crystal, theory, remark, activation energy for adatom hopping in the second easiest direction [eV], energy barrier for the exchange mechanism with a surface atom [eV]
Pt_1 on Al(110), RPBE, "the same calculation in r2SCAN+rVV10 missed its lab check on barriers; the adatom is metastable, as it's lower once it enters or rearranges the surface", 1.504, 0.532